Computed values

- α-cristobalite SiO₂(101) slab bearing 4.9 single silanols (≡Si-OH) per square nanometer of surface, band of the rock of CH3 bonded to Si (mixed with the antisymmetric Si-C stretch of CH3 bonded to Si; the 3rd highest in wavenumber of 3 such; 2 modes per cell) at the reacting site before the step O-SiMe3* + Sn(NMe2)4 → O-Sn(NMe2)3* + SiMe3(NMe2) (earlier: SiMe3(NMe2) binds at O-H and loses NMe2 as HNMe2), computational cell 1.6 nm² in area: r2SCAN+rVV10 (remark: such values missed their lab check in r2SCAN+rVV10) minimum harmonic wavenumber among the band's modes 665 cm^-1, upper end of the band's harmonic frequency range 694 cm^-1